| compound | space group | system | theory | remark | avg. 1NN shell distance (Sc site) [Å] |
|---|---|---|---|---|---|
| Sc4N2O3 | C2/m, #12 | - | r2SCAN | - | 2.143 |
| ScSeF | C2/m, #12 | on the lattice of InSeF | r2SCAN+D3(BJ) | doubtful | 2.068 |
| Sc5Nb2O12 | C2/m, #12 | - | r2SCAN | - | 2.215 |